Simulation summary

Task: estimate the GGA-PBE result for the rocksalt carborundum(0 0 1) surface (Fm-3m) (slab thickness = 16.2 Å).
Answer: work function 4.59 eV
Experiment gives SiC (phase not stated) a work function of 3.5 eV (thermionic emission).

Task: estimate the WC result for a (100) film of Pt2Pd3 (about 8 Å thick ({211} on the underlying cubic axes), with Ru for the outermost Pd).
Answer: work function 5.02 eV